Calculations on interstitial fluorine in molybdenum monocarbide (P-6m2) (another low site, F takes a site of C and pushes that atom out, F next to 6 Mo and 3 C, host C displaced off the lattice sites, 0.43 Å from the nearest ideal C site) with r2SCAN yield a smallest ħω of the three localized F modes in a rigid host lattice of 23 meV, an intermediate ħω of the three localized F modes in a rigid host lattice of 51 meV and a highest of the three localised-mode energies of fluorine (frozen host) of 72 meV.